| formula | symmetry | system | functional | remark | result |
|---|---|---|---|---|---|
| Lu₄Rh₇Ge₆ | Im-3m, No. 229 | r2SCAN structure | DFT-HSE06 | - | Fermi velocity averaged over the Fermi surface 4.45 ×10⁵ m/s |
| amorphous SiCN:H with a hydrogen content of 39 at.% (simulation cell Si₃₆N₂₂C₂₈H₅₄) | - | reaction Si-H + HF → Si-F + H2 of one molecule with one Si-H bond, lowest found in a search over such bonds | r2SCAN+rVV10 | this method missed its lab check on reaction energies; the glass is a bond-switching model | ΔEr (free gas + empty glass → reacted glass + free gaseous byproduct, < 0 if favorable) -1.65 eV |
| O(2×1)/Mo(110) with threefold-hollow adsorption at θ_O = 0.5 | - | surface Mo atom (bonded to O and 10 Mo, and to Cl of the adsorbate; 1.1 Å below the adsorbate-free surface's top heavy atom; one of 2 alike) beside intact adsorbed HfCl4, coverage 0.89 per nm² | RPBE ΔSCF on r2SCAN+rVV10 geometries | its lab check passed, but had no case like this; at best metastable, as a reacted form is lower | binding energy Eb of the molybdenum 3d5/2 level with respect to the Fermi energy after calibration to one experimental line 227.96 eV; EB(Mo 3d5/2) − EB(substrate Mo 3d5/2) 0.07 eV |
| p(2×2) asymmetric-dimer structure of clean Si(100) | - | SiH3Cl adsorbed, 1.18 nm² cell | HSE06-D3(BJ)//r2SCAN+rVV10 | not checked against measurements | molecular E_ads, negative for exothermic adsorption -0.62 eV |
| ZnInGaO₄ | R3m, No. 160 | Ca_Ga defect | DD-RSH-CAM | a lower state may be missing; the host's gap may be too wide; this method missed its lab check | (0/−) CTL above the VBM 1.89 eV; (0/−) CTL below the CBM 2.57 eV |
| gas-phase reaction ZrCp2(OH)2 → ZrCp2(OH) + OH | - | - | a collision-limit estimate on CCSD(T)//PBE0-D3(BJ) | not checked against measurements | log10(k∞,max/s⁻¹) at 200 °C -29.7; log10(k∞,max/s⁻¹) at 300 °C -21.3; log10(k∞,max/s⁻¹) at 400 °C -15.4 |
| hydrogenated amorphous silicon carbonitride (SiCN:H) with 21% H (modelled as Si46N32C26H28) | - | reaction Si-C + H2O → Si-OH + H-C of one molecule with one Si-C bond, at one 1.92 Å bond picked as typical, with the attacked Si bonded to 1 H, 1 N and 2 C, and the leaving C to 4 Si at angles of 97°, 111° and 119° to the bond | r2SCAN+rVV10 | not checked against measurements; the glass is a bond-switching model; this glass's gap and easiest reactions may be those of defects | energy of the pre-reaction complex relative to the gas-phase molecule and the bare glass -0.57 eV |
| electron-impact dissociative attachment of PCl₂(SH) gas forming PCl(SH) and Cl⁻ | - | - | CCSD(T)//ωB97X-D3(BJ) | not checked against measurements | thermochemical onset at 0 K -0.33 eV |
| gas-phase EI fragmentation As₂H₄ + e⁻ → [AsH₂]⁺ + AsH₂ + 2e⁻ | - | parent molecule: diarsane | CCSD(T)//ωB97X-D3(BJ) | - | thermochemical onset at 0 K 11.32 eV |
| TiN(111), with a full layer of O in the places of the next N, and H on one O in three | - | reaction Mo(MeCp)(CO)2(NO) → Mo(MeCp)(CO)(NO)* + CO (Mo(MeCp)(CO)2(NO) = dicarbonyl(methylcyclopentadienyl)(nitrosyl)molybdenum), 0.93 nm² cell, gas at 10 Pa | transition-state theory on r2SCAN+rVV10 | this method missed its lab check on sticking probabilities; with estimated vibrations | log10 of the net rate per site in s⁻¹ at 150 °C, for this reaction in the absence of competing ones -12.4; log10 of the net rate per site in s⁻¹ at 250 °C, for this reaction in the absence of competing ones -10.5; log10 of the net rate per site in s⁻¹ at 350 °C, for this reaction in the absence of competing ones -9.1; log10 of the net rate per site in s⁻¹ at 450 °C, for this reaction in the absence of competing ones -8.1 |
| protonolysis reaction SiH₂I₂(g) + HI(g) → SiHI₃(g) + H₂(g) | - | - | transition-state theory with Eckart tunneling on r2SCAN-D4//ωB97X-D3(BJ) | the same calculation in ωB97M-V missed its lab check on rates | log10 of the high-pressure-limit rate constant (cm³ molecule⁻¹ s⁻¹) at 100 °C -32.4; log10 of the high-pressure-limit rate constant (cm³ molecule⁻¹ s⁻¹) at 200 °C -28.3; log10 of the high-pressure-limit rate constant (cm³ molecule⁻¹ s⁻¹) at 300 °C -25.6; log10 of the high-pressure-limit rate constant (cm³ molecule⁻¹ s⁻¹) at 400 °C -23.6 |
| aqueous-phase Si–Ge bond scission by OH⁻ in the Si(OSiH₃)₃-GeH₃ model cluster for SiGe under native oxide | - | 3 further explicit waters, etchant at 1 mol/L, associative path | r2SCAN-D4/SMD//B3LYP-D4 | this method missed its lab check; the change with temperature is unreliable; ωB97M-V's barriers for Ge and SiGe are far above those from measured etch rates | lg(k/s⁻¹) per bond from Eyring theory at 80 °C and c(etchant) = 1 mol/L 4.9 |
| alpha-Si₃N₄ | - | Be_Si defect, on the 6c site with 4 N neighbours at a mean 1.73 Å | DFT-HSE06 | - | distance between Be and its nearest neighbor N in the 0 charge state 1.68 Å; off-centre displacement of the Be atom at charge 0 0.07 Å; distance between Be and its nearest neighbor N in the -1 charge state 1.70 Å; off-centre displacement of the Be atom at charge -1 0.07 Å |
| amorphous 1:3:6 indium-gallium-zinc oxide | - | O atom (bonded to 1 Ga and 2 Zn; 1.76 Å from the defect) at interstitial H (charge -1; as a hydroxyl; nearest metals Zn at 2.4 Å, Zn at 2.5 Å, Zn at 2.6 Å, Ga at 2.6 Å and Zn at 3.0 Å) | LAK on r2SCAN geometries | such values missed their lab check; a learned potential made the glass; metals trap two of the electrons, and in HSE06 such forms are almost never as stable as charge +1; includes a lasting rearrangement of the glass | ¹⁷O quadrupole coupling C_Q (eQV_zz/h) 4.57 MHz |
| the reaction Ru(EtCp)2* → Ru(EtCp)* + (EtCp)* on Ru(0001) precovered with 10.1 H per nm² | - | 1.59 nm² cell | harmonic transition-state theory on rev-vdW-DF2 | this method missed its lab check on clean surfaces' barriers; the search may have missed a lower arrangement of the layer; DFT didn't follow the whole path; may be too fast, as any rise to the separated fragments isn't counted | log10 of the rate constant of the forward reaction in s⁻¹ at 200 °C -1.7; log10 of the rate constant of the forward reaction in s⁻¹ at 300 °C 0.9; log10 of the rate constant of the forward reaction in s⁻¹ at 400 °C 2.7 |
| tetragonal SrTiO₃ | I4/mcm, No. 140 | V_Ti defect, charge -3, spin 1/2, about C1 symmetry, nucleus: Ti with 6 O at 1.85 to 2.07 Å, 3.94 Å from the atom with the most spin | DFT-HSE06 | this charge is never the stable one; some of the distortion may be the host's own | isotropic HFCC of titanium-47 0.92 MHz; A_dip(⁴⁷Ti) (A∥ = A_iso + 2A_dip) -0.29 MHz; ⁴⁷Ti QCC -7.92 MHz; ηQ 0.32; ∫(ρ↑ − ρ↓) dV over the atom's Voronoi cell -0.005 electrons; integrated d spin density inside the atomic PAW sphere -0.006 electrons |